Simulation summary

compound; case; functional; adiabatic ionisation energy [eV]
gaseous BiMe3; name: trimethylbismuth; r²SCAN-D4//ωB97X-D3(BJ); 7.89